Calculated properties

CdAs₂ (I4₁22)
functional: G₀W₀@r2SCAN (with r2SCAN's spin-orbit coupling added)
smallest direct bandgap in single-shot GW (G₀W₀) with spin–orbit effects: 1.54 eV
calculated offset of the smallest direct gap above the band gap in G0W0 with SOC: 0.60 eV

B₄As₃P (P4̄3m)
functional: G₀W₀@r2SCAN (with r2SCAN's spin-orbit coupling added)
smallest direct bandgap in single-shot GW (G₀W₀) with spin–orbit effects: 2.15 eV
calculated offset of the smallest direct gap above the band gap in G0W0 with SOC: 0.15 eV